corundum (Al2O3), point defect N_i, net spin 0 μB at charge +3 and 1 μB at charge +2 | r²SCAN (remark: the same atoms are lower as another defect) | mass-weighted displacement ΔQ between the charge states (+3/+2): 3.77 amu^½ Å | largest displacement of an atom between the charge states (+3/+2): 0.54 Å